Simulation summary

Task: estimate the r²SCAN on HSE06 geometries result for P on Si's site next to Ti on Si's site in β-Si3N4 (P63/m) (charge 0, spin 1/2, about C1 symmetry, nucleus: Si with 4 N at 1.68 to 1.74 Å, 3.13 Å from the atom with the most spin).
Answer: net spin within the atom's Voronoi cell 0.003 electrons

Task: estimate the DD-PBE0 on HSE06 geometries result for cobalt at the hafnium position in zircon-type hafnium silicate (charge -3, spin 1, about C2v symmetry, nucleus: Hf with 8 O at 2.00 to 2.36 Å, 3.4 Å from the atom with the most spin, mean of 2 alike).
Answer: net spin within the atom's Voronoi cell -0.004 electrons

Q: What does PBEsol on HSE06 geometries give for B on Si's site next to interstitial F in zinc-blende SiGe (F-43m) (an ordered alloy, charge -1, spin 1/2, about C3v symmetry, nucleus: Si with 4 Ge at 2.39 to 2.40 Å, 5.55 Å from the atom with the most spin, mean of 3 alike) (remark: this charge is never the stable one; probably depends on the cell's size)?
A: The net spin within the atom's Voronoi cell is 0.022 electrons.

Q: What does DD-PBE0 on HSE06 geometries give for Lu on Hf's site next to Ti on Hf's site in monoclinic HfO2 (P21/c) (charge +1, spin 1, about C1 symmetry, nucleus: Ti with 7 O at 1.82 to 2.22 Å, part of the defect, 2.08 Å from the atom with the most spin)?
A: The net spin within the atom's Voronoi cell is -0.035 electrons.